Within r²SCAN, C (Fd-3m) (in tension along [211], other stresses relaxed) is found to have a separation of the neighboring carbon atoms pulled apart most under tensile loading to 0% strain of 1.541 Å, a separation of the neighboring carbon atoms pulled apart most under tensile loading to 1% strain of 1.554 Å, a separation of the neighboring carbon atoms pulled apart most under tensile loading to 2.5% strain of 1.574 Å, a separation of the neighboring carbon atoms pulled apart most under tensile loading to 5% strain of 1.611 Å, a separation of the neighboring carbon atoms pulled apart most under tensile loading to 7.5% strain of 1.653 Å and a separation of the neighboring carbon atoms pulled apart most under tensile loading to 10% strain of 1.702 Å.